Calculations on a neutral Ta vacancy (next to 7 Ru and 5 Si) in TaRuSi (P21/m) (36-atom cell, from the pure elements) with optPBE-vdW (remark: doubtful: it includes the strain energy of another functional's geometry) yield an E_f of 2.67 eV. Calculations on neutral interstitial hydrogen in triclinic LaNiCu₁₁ (P-1, No. 2) (26-atom simulation cell, with respect to the elemental phases) with HSE06 (remark: doubtful: it includes the strain energy of another functional's geometry) yield an E_f of 0.11 eV. Calculations on a neutral scandium antisite on the strontium site in monoclinic Sr₂ScTiO₆ (C2/m, No. 12) (30-atom simulation cell, with respect to the elemental phases) with GGA-PBEsol yield an E_f of -2.29 eV. With r²SCAN, we obtain for a neutral copper antisite on the aluminum site in cubic IrCuAl₂ (Fm-3m, No. 225) (32-atom simulation cell, with respect to the elemental phases) an E_f of 0.96 eV. With GGA-PBEsol, we obtain for a neutral aluminum antisite on the copper site (next to 8 Pt and 4 Ru) in tetragonal RuPt₄Cu₂Al (P4/mmm, No. 123) (32-atom simulation cell, with respect to the elemental phases) an E_f of -1.91 eV. With r²SCAN, we obtain for a neutral potassium self-interstitial in hexagonal KCuTe (P-6m2, No. 187) (24-atom simulation cell, with respect to the elemental phases) an E_f of 1.74 eV. With r²SCAN, we obtain for a neutral Tl vacancy (8-fold site) in Pd3Tl2Se2 (R-3m) (28-atom cell, from the pure elements) an E_f of 1.50 eV. Calculations on a neutral vacancy on the oxygen sublattice (site 1 of 2) in monoclinic Zr₈NO₃ (C2/m, No. 12) (36-atom simulation cell, with respect to the elemental phases) with MACE-MPA-0 (machine-learned potential) yield an E_f of 5.13 eV. Calculations on a neutral vacancy on the iridium sublattice in hexagonal LaIr₃Zn₂ (P6/mmm, No. 191) (36-atom simulation cell, with respect to the elemental phases) with PET-MAD-S 1.6 (machine-learned potential) yield an E_f of 1.31 eV. With HSE06, we obtain for a neutral platinum antisite on the gallium site (site 3 of 3) in tetragonal Y₂Pt₃CuGa₄ (P-4m2, No. 115) (30-atom simulation cell, with respect to the elemental phases) (remark: doubtful: it includes the strain energy of another functional's geometry) an E_f of 0.50 eV. With r²SCAN, we obtain for a neutral magnesium antisite on the palladium site (site 2 of 4) in tetragonal MgZr₂Pd₉ (P4/mmm, No. 123) (24-atom simulation cell, with respect to the elemental phases) an E_f of 0.47 eV. With r²SCAN, we obtain for a neutral zinc antisite on the tellurium site (site 5 of 5) in monoclinic Zn₆SeTe₅ (Pm, No. 6) (24-atom simulation cell, with respect to the elemental phases) an E_f of 3.59 eV. With SG4, we obtain for a neutral C vacancy in Zr3C2Sn (P63/mmc) (36-atom cell, from the pure elements) (remark: doubtful: it includes the strain energy of another functional's geometry) an E_f of 2.69 eV. With GGA-PBEsol, we obtain for a neutral Zr vacancy (next to 4 Se and 2 Te) in a sheet of Zr2Se3Te (24-atom cell, from the pure elements) an E_f of 5.16 eV. Calculations on a neutral vacancy on the zinc sublattice in tetragonal CaZn₄Si₃ (P4/mmm, No. 123) (32-atom simulation cell, with respect to the elemental phases) with PET-OMat-S (machine-learned potential) yield an E_f of 0.45 eV. Calculations on a neutral O vacancy (next to 4 Zn) in CdZn3SnO6 (R3m) (33-atom cell, from the pure elements) with LDA (remark: doubtful: it includes the strain energy of another functional's geometry) yield an E_f of 2.74 eV. With r²SCAN, we obtain for a neutral vacancy on the tellurium sublattice (next to 4 Cd) in orthorhombic ordered Cd₀.₇₅Zn₀.₂₅S₀.₂₅Te₀.₇₅ (Amm2, No. 38) (32-atom simulation cell, with respect to the elemental phases) an E_f of 1.75 eV. With SevenNet-0 (machine-learned potential), we obtain for a neutral vacancy on the selenium sublattice in tetragonal Sc₂AsSe (P4/mmm, No. 123) (32-atom simulation cell, with respect to the elemental phases) an E_f of 4.03 eV. Calculations on neutral interstitial lithium in orthorhombic GaAlS₃ (Pnma, No. 62) (40-atom simulation cell, with respect to the elemental phases) with PET-OMat-S+D3(BJ) (machine-learned potential) yield an E_f of -1.73 eV. Calculations on a neutral arsenic antisite on the gallium site (next to 4 Sb) in triclinic In₅Ga₂AsSb₆ (P1, No. 1) (28-atom simulation cell, with respect to the elemental phases) with HSE06 (remark: doubtful: it includes the strain energy of another functional's geometry) yield an E_f of 1.62 eV. Calculations on a neutral vacancy on the platinum sublattice (site 4 of 5) in tetragonal MgHfPt₁₄ (P4/mmm, No. 123) (32-atom simulation cell, with respect to the elemental phases) with optB88-vdW (remark: doubtful: it includes the strain energy of another functional's geometry) yield an E_f of 1.07 eV. Calculations on a neutral gallium antisite on the nickel site (site 2 of 2) in monoclinic Ni₂GaS₃ (Cc, No. 9) (36-atom simulation cell, with respect to the elemental phases) with WC (remark: doubtful: it includes the strain energy of another functional's geometry) yield an E_f of -0.58 eV. With r²SCAN, we obtain for a neutral vacancy on the carbon sublattice (site 1 of 6) in trigonal Nb₃WSi₂C₆ (P3m1, No. 156) (36-atom simulation cell, with respect to the elemental phases) an E_f of 1.83 eV. With rev-vdW-DF2, we obtain for a neutral N interstitial in Ti3TaAl2N2 (P3m1) (32-atom cell, from the pure elements) (remark: doubtful: it includes the strain energy of another functional's geometry) an E_f of -1.29 eV.